Computed values

bare m-HfO$_2$(-111) surface, I atom (bonded to Hf, and to 2 Hf of the surface) of intact adsorbed HfI4, coverage 0.76 per nm²
functional: r²SCAN ΔSCF on r²SCAN+rVV10 geometries
remark: not checked against measurements
I 3d5/2 core-level shift (CLS) from the line of I bound to Hf in gas-phase HfI$_4$: -1.64 eV
initial-state term of ΔE$_B$(I 3d5/2) relative to I attached to Hf in HfI$_4$ gas: -0.48 eV
final-state contribution to the I 3d5/2 core-level shift relative to I bonded to Hf in gas-phase HfI$_4$: -1.16 eV

amorphous InGaZnO4 of low density (5.53 g/cm³), O atom (bonded to 1 Ga and 2 Zn; 3.45 Å from the defect) at an O vacancy (charge +2; the missing O was bonded to 1 In, 1 Ga and 2 Zn; nearest metals Zn at 1.5 Å, Ga at 2.3 Å, In at 2.4 Å, Ga at 3.2 Å and Zn at 3.3 Å)
functional: HSE06 on r²SCAN geometries
remark: such values missed their lab check; a learned potential made the glass
C_Q (e²qQ/h) of ¹⁷O: 5.56 MHz

hexagonal La2O3 [P-3m1], Y on La's site next to Y on La's site, charge -1, spin 1/2, about C1 symmetry, nucleus: Y with 7 O at 2.23 to 2.78 Å, part of the defect, 7.2 Å from the atom with the most spin
functional: DD-PBE0 on HSE06 geometries
remark: the defect's images may have set the spin's place
local spin population from Voronoi analysis: 0.001 electrons

Ru (ruthenium metal) [P6$_3$/mmc], in shear on (11-22) along [-1-123], other stresses relaxed
functional: DFT (r2SCAN)
τ$_{true}$(γ = 1.4%): 3.08 GPa
τ$_{true}$(γ = 3.5%): 7.72 GPa
τ$_{true}$(γ = 7%): 15.1 GPa

o-Hf$_{0.5}$Zr$_{0.5}$O$_2$ (Pca2₁, polar) with 3.12% of O sites vacant and uncompensated, (111) film at +2% biaxial strain, one quasi-random Hf16Zr16O62 cell, uniform polarization reversal with oxygen crossing the cation planes, through Pbcm
functional: r²SCAN+rVV10
volume per cation site at the transition state: 33.41 Å3
calculated bandgap energy (at the transition state): 1.9 eV

reaction Rh(acac)(cod)* → Rh(cod)* + acac* on Rh(211) precovered with 1.1 acac per nm², 1.78 nm² cell, acac: acetylacetonate, cod: 1,5-cyclooctadiene
functional: rev-vdW-DF2
remark: this method missed its lab check on clean surfaces' barriers; the barrier may be far too high, as the path may not begin at the reactant's lowest pose
forward activation barrier from the adsorbed reactant: 1.58 eV
E$_{TS}$ relative to the gas-phase reactant: -1.90 eV

elementary step MoO$_2$Br$_2$* → MoOBr$_2$* + O* on Al-covered Mo(321) with 5.4 preadsorbed Al atoms per nm², 1.11 nm² cell
functional: optB88-vdW//rev-vdW-DF2
remark: the same calculation in rev-vdW-DF2 missed its lab check on clean surfaces' barriers; it may split as it lands
forward activation barrier from the adsorbed reactant: 0.35 eV

sublimation 1/2 Ga2(C6H15OSi)4H2(s) → GaC12H31O2Si2(g) (C6H15OSi has SMILES CC(C)(C)[Si](C)(C)[O-]), molecular crystal, space group Pbcn, 4 formula units per primitive cell, hypothetical packing copied from the Al analogue
functional: rev-vdW-DF2
remark: this method missed its lab check on differences between like compounds; this functional's sublimation energies depend on the pseudopotentials
electronic energy change on sublimation (no vibrational terms): 177.5 kJ/mol
latent heat of sublimation at 298 K, estimated by subtracting 2RT from the static energy: 172.6 kJ/mol